Crystal  Symmetry  Method  Result
Ba2MgPuS5  Cmc21  r2SCAN+rVV10  electron effective mass along a 5.4 m_e; electron effective mass along the b axis 14 m_e; electron effective mass along c 40 m_e
Ag2MgF4  Cmmm  DFT-r2SCAN  average electron effective mass 0.54 m_e
orthorhombic YGa4Al  #51  DFT-r2SCAN  principal EFG component V_zz at the Y site -1.04 ×10²¹ V/m²; (V_xx − V_yy)/V_zz at the Y site 0.39; principal EFG component V_zz at the Al site 1.52 ×10²¹ V/m²; (V_xx − V_yy)/V_zz at the Al site 0.97; size of the Al NMR quadrupolar coupling C_Q 5.40 MHz; highest pure quadrupole resonance frequency of aluminum 1.43 MHz
cubic YCu3Ti4O12  #204  DFT-HSE06  theoretical bandgap E_g for a single spin orientation 3.08 eV
trigonal NaGaSbH  #156  DFT-r2SCAN  heat of formation -0.32 eV atom⁻¹
orthorhombic Cs2KNaTe2  #72  r2SCAN+rVV10  energy above the convex hull 21 meV/atom; atomization energy per atom 2.67 eV atom⁻¹; ρ 3.76 g/cm³; E_form (SOC) -1.230 eV atom⁻¹
tetragonal Y2PtIn  #123  DFT-r2SCAN  In 5p orbital occupancy per atom 2.3; barycentre of the filled part of the In 5p band referenced to the Fermi energy -2.09 eV
orthorhombic Sr2Rh3Ge2  #51  DFT-r2SCAN  real part of the relative permittivity at 633 nm -1.3; ε″(633 nm) 18
NiAgZn2  P4/mmm  DFT-r2SCAN  ρλ figure of merit along the worst transport axis 9.70 ×10⁻¹⁶ Ω m²; transport spin polarization 16 %
monoclinic Zn5GaAl6  #12  DFT-r2SCAN  V/N 15.4 Å3/atom
orthorhombic Ag2Au3In  #65  DFT-r2SCAN  shortest Ag–Au bond length 2.86 Å; shortest Au–In bond length 2.88 Å
cubic Zr6IrSn  #200  DFT-r2SCAN  imaginary dielectric function ε_2 (interband only) at 3 eV 11; imaginary dielectric function ε_2 (interband only) at 5 eV 8.6
RaPo  Fm-3m  r2SCAN+rVV10  shortest Ra–Po bond length 3.67 Å
triclinic Sc(NO3)2(OH)·3H2O  #2  r2SCAN+rVV10  shortest H–O bond length 0.97 Å; shortest N–O bond length 1.21 Å; shortest Sc–O bond length 2.06 Å
rhombohedral ScCoNi2Ga4  #166  DFT-r2SCAN  Weiss constant θ 108 K
FeGe2O4  P4122  r2SCAN+U  shortest Ge–O bond length 1.83 Å; shortest Fe–O bond length 2.04 Å
CsZnInAs2  C2/m  r2SCAN+rVV10  electron effective mass along the b axis 0.16 m_e; electron mass 3° off the a-axis 0.43 m_e; effective electron mass at 3° to the ab-plane normal 3.5 m_e
V2MnB2  P4/mbm  DFT-r2SCAN  plasma energy 3.80 eV; rms electron group velocity at E_F 3.01 ×10⁵ m/s; ρ_0 × λ 10.9 ×10⁻¹⁶ Ω m²; minimum plasma energy ħω_p 3.69 eV; ħω_p (max) 4.02 eV; resistivity scaling figure of merit ρλ for the best axis 10.4 ×10⁻¹⁶ Ω m²
tetragonal Pu4Cl5F4  #87  DFT-r2SCAN  V/N 19.7 Å3/atom
cubic Yb3TlN  #221  DFT-r2SCAN  average partial charge on ytterbium by Bader partitioning 1.39 e; average partial charge on thallium by Bader partitioning -2.20 e; average partial charge on nitrogen by Bader partitioning -1.98 e
triclinic Rb4PdP2Se8  #2  r2SCAN+rVV10  heat of formation -0.85 eV atom⁻¹
orthorhombic Fe2CrO5  #63  r2SCAN+U  average partial charge on iron by Bader partitioning 1.93 e; average partial charge on chromium by Bader partitioning 2.10 e; average partial charge on oxygen by Bader partitioning -1.19 e
Yb(BH4)2  Fddd  r2SCAN shifted to the HSE06 gap  RI (long-wavelength limit) 1.78; high-frequency relative permittivity 3.17; refractive index n (λ = 589 nm) 1.85; birefringence in the long-wavelength limit 0.054; birefringence at a wavelength of 589 nm 0.073; ν_d 10
rhombohedral Tl3Bi3VS8  #166  r2SCAN+rVV10  heat of formation -0.56 eV atom⁻¹